LDA gives MnRhCoSi in F-43m, no. 216 ((001) biaxial strain, ε = -2%) an orbital moment m_orb of the most strongly magnetic element of 0.033 μ_B.